Formula & Case & Method & Remark & Result \\
\hline
amorphous Si$_3$N$_4$ with 4.3 NH$_2$/nm² and 4.3 NH/nm² & band of the scissor of NH2 bonded to Si (2 modes per cell) at the reacting site after the step N-H* + Hf(NMe2)4 → N-Hf(NMe2)3* + HNMe2, slab model with a cell area of 1.2 nm² & PBEsol & not checked against measurements; one small patch, and a learned potential made the glass; the product may have lower forms & absolute IR intensity A per cell (E-field perpendicular to the surface) 16 km/mol \\
bare SnO$_2$(110) in the rutile structure & ordered monolayer of the phosphonic acid C12H11O3P (R-PO(OH)2 → RPO3H* + H*, R = biphenyl-4-yl, H* on a surface anion), Γ = 2.33 molecules nm⁻², 1/cell & BEEF-vdW on rev-vdW-DF2 geometries & not checked against measurements; sensitive to the slab's thickness; protons moved, so the layer isn't quite the equation's product & SAM formation energy per molecule vs the unfunctionalized surface and gas-phase precursor (negative if exothermic) -3.60 eV \\